Simulation summary

At the r2SCAN + spin-orbit coupling level, PtN2S2 (C2/m, No. 12) shows a undoped conductivity over relaxation time (900 K) of 0.00029 ×10¹⁸ per Ω m s.

At the r2SCAN + spin-orbit coupling level, CaSr2BN3 (P4/mmm, No. 123) shows a undoped conductivity over relaxation time (a, 600 K) of 4.4e-05 ×10¹⁸ per Ω m s and a undoped conductivity over relaxation time (c, 600 K) of 5.4e-05 ×10¹⁸ per Ω m s.

At the HSE06 + spin-orbit coupling level, LaS2 (Pnma) shows a undoped conductivity over relaxation time (a, 600 K) of 3.3e-05 ×10¹⁸ per Ω m s, a undoped conductivity over relaxation time (b, 600 K) of 1.2e-05 ×10¹⁸ per Ω m s and a undoped conductivity over relaxation time (c, 600 K) of 2.6e-05 ×10¹⁸ per Ω m s.

At the HSE06 + spin-orbit coupling level, InYSe2 (R-3m, No. 166) shows a undoped conductivity over relaxation time (600 K) of 0.00015 ×10¹⁸ per Ω m s.